{"formula": "In2Ga3PSb4(11-20) slab", "sg": "R3m, no. 160", "case": "6.5 Å thin film", "xc": "r2SCAN", "VBM depth below vacuum [eV]": 5.0}
{"formula": "GeSi15", "sg": "Pmm2", "case": "neutral Si vacancy (site 8 of 11), 32-atom cell", "xc": "PBEsol", "calculated highest occupied to lowest unoccupied eigenvalue gap [eV]": 0.000}
{"formula": "Hf5NbN6", "sg": "R32, no. 155", "case": "Sn at the Hf position (Sn_Hf) (site 2 of 2), 20% Sn doping", "xc": "r2SCAN-L", "density of states within about 0.4 eV of the Fermi energy [states/eV per atom]": 0.282}
{"formula": "TaMo3Se2S4Te2", "sg": "Cm, no. 8", "xc": "rVV10", "density of states within about 0.4 eV of the Fermi energy [states/eV per atom]": 0.332, "enthalpy of mixing ΔH_mix from the Cm end members TaMo3Se6Te2 and TaMo3S6Te2 [meV/atom]": -8.367}
{"formula": "AgGaP2Se6", "sg": "P-31c, no. 163", "case": "sheet, 1-layer-thick film", "xc": "SCAN", "VBM depth below vacuum [eV]": 5.7}
{"formula": "Zr6PdSe2(10-10) slab", "sg": "P-62m, no. 189", "case": "19.3 Å thin film", "xc": "HISS", "E_vac − EF [eV]": 3.8}
{"formula": "Pb4SnS4Te(11-20) slab", "sg": "R3m, no. 160", "case": "6.3 Å thin film", "xc": "r2SCAN", "remark": "doubtful: the cells may differ in a second way, such as a distortion that only some of them made, so their differences needn't come from the stated change", "specific surface energy [J m⁻²]": 0.4}
{"formula": "Ba3W2O9", "sg": "R-3c, no. 167", "case": "Rb at the Ba position (Rb_Ba), 1/6 substitution", "xc": "r2SCAN+D3(BJ)-ATM", "remark": "doubtful: it includes the strain energy of another functional's geometry", "energy of substitution [eV]": 5.0}
{"formula": "MgZn5Ge3O12", "sg": "P1", "xc": "PBEsol+D3(BJ)", "conduction-band effective mass [m0]": 0.30}
{"formula": "Mo3ReS6Se2", "sg": "Pmm2, no. 25", "case": "neutral antisite S on the Se sublattice (S_Se), 24-atom host supercell", "xc": "SOGGA", "remark": "doubtful: the cells may differ in a second way, such as a distortion that only some of them made, so their differences needn't come from the stated change", "density of states within about 0.4 eV of the Fermi energy [states/eV per atom]": 0.190}
{"formula": "Ba3Pd2Ga2", "sg": "Immm", "case": "(010) surface, 9.8 Å film", "xc": "vdW-DF-cx", "density of states within about 0.2 eV of the Fermi energy [states/eV per atom]": 0.658}
{"formula": "Ta3Mo8", "sg": "C2/m", "case": "(100) surface, 11.3 Å film", "xc": "r2SCAN+rVV10", "specific surface energy [J m⁻²]": 4.0}
{"formula": "NbIr", "sg": "P4/mmm", "xc": "LDA", "density of states within about 0.4 eV of the Fermi energy [states/eV per atom]": 0.849}
{"formula": "cadmium metaniobate", "sg": "Amm2, no. 38", "xc": "SG4", "Debye temperature (elastic) [K]": 216.8}
{"formula": "Ti8Al2CN5", "sg": "P-3m1, no. 164", "case": "Zn at the Al position (Zn_Al), 25% Zn doping", "xc": "BEEF-vdW", "density of states within about 0.4 eV of the Fermi energy [states/eV per atom]": 0.401}
{"formula": "Mg2Ir3Zn6", "case": "(100) film, about 9 Å thick (on the ordered crystal's own axes), with Cd for the outermost Mg", "xc": "PBEsol", "density of states within about 0.2 eV of the Fermi energy [states/eV per atom]": 0.458}